{"compound": "TiSi2(001) (Strukturbericht C54, clean surface)", "system": "Br atom (bonded to 2 Ti of the surface) of adsorbed atomic Br, adsorbate coverage of 0.64 per nm²", "method": "r²SCAN+rVV10", "remark": "the thin slab distorts; the surface is metastable, as it has a lower form; includes a rearrangement of the slab; a bond of the surface opens", "smallest r(Br–Ti) to a substrate atom [angstrom]": 2.65, "longest adsorbate–surface Br–Ti bond [angstrom]": 2.77, "z − z(top heavy atom of the adsorbate-free surface) [angstrom]": 2.1}